Computed values

crystal	space group	theory	result	measured
Ca2NSn	#63	r2SCAN	absorption cross section per unit volume of a small sphere in water from 400 to 700 nm 23 μm²/μm³; absorption cross section per unit volume of a small sphere in water from 700 to 1350 nm 3.6 μm²/μm³	-
BIr2	#194	r2SCAN	reflectance at a wavelength of 450 nm 57 %; reflectance at a wavelength of 550 nm 61 %; reflectance at a wavelength of 633 nm 56 %; reflectance at a wavelength of 650 nm 54 %	-
CaGeO3 wollastonite	P-1	r2SCAN	electron occupation of the 4s subshell per germanium atom 0.6; occupied Ge 4s band center relative to the valence band maximum -6.75 eV; electron occupation of the 4p subshell per germanium atom 1.0; occupied Ge 4p band center relative to the valence band maximum -3.44 eV; electron occupation of the 2p subshell per oxygen atom 5.1; occupied O 2p band center relative to the valence band maximum -1.71 eV	-
C14H13BrN2PdS	#2	r2SCAN+rVV10	nearest-neighbour H–C distance 1.08 Å; shortest N–N bond length 1.28 Å; nearest-neighbour N–C distance 1.37 Å; shortest C–C bond length 1.38 Å; nearest-neighbour C–S distance 1.78 Å; nearest-neighbour N–Pd distance 1.98 Å	-
IrLa3Pt2Sn3	#189	r2SCAN	real dielectric function ε_1(633 nm) 3.7; imaginary dielectric function ε_2(633 nm) 21	-
Sr2PrCu2GaO7	Ima2	r2SCAN shifted to the HSE06 gap	static index of refraction (electronic only) 2.13; high-frequency dielectric constant 4.52; refractive index at 589 nm 2.26; birefringence in the long-wavelength limit 0.305; Δn at 589 nm 0.437; Abbe number (ν_d) 9.1	-
C20H12N2O4Pb	P-1	r2SCAN+rVV10	electron occupation of the 6p subshell per lead atom 1.0; occupied Pb 6p band center relative to the valence band maximum -2.48 eV; electron occupation of the 2p subshell per carbon atom 2.7; occupied C 2p band center relative to the valence band maximum -5.08 eV; electron occupation of the 2p subshell per oxygen atom 4.7; occupied O 2p band center relative to the valence band maximum -2.91 eV	-
ullmannite-type BiIrTe	-	r2SCAN	elastic shear modulus 74.6 GPa; tensile modulus 185 GPa; Poisson's ratio 0.24; theoretical density 12.4 g/cm^3; bulk modulus of elasticity 120 GPa; universal anisotropic index 0.14	BiIrTe (pyrite type, Pa-3): density 12.79 g/cm³ (298 K, X-ray density)
AgF6LiPd	#163	r2SCAN	main component V_zz of the EFG tensor at F 20.4 ×10²¹ V/m²; η of the EFG at F 0.24	-
Cs2HI	#166	r2SCAN+rVV10	enthalpy of formation -0.99 eV atom⁻¹	-
Cu3MgSc2	#164	r2SCAN	elastic shear modulus 42.9 GPa; tensile modulus 111 GPa; Poisson's ratio 0.29; theoretical density 5.16 g/cm^3; bulk modulus of elasticity 89.3 GPa; universal anisotropic index 0.41	-
Au2Ba6CuRh	#146	r2SCAN	resistivity × MFP, worst axis 64.6 ×10⁻¹⁶ Ω m²	-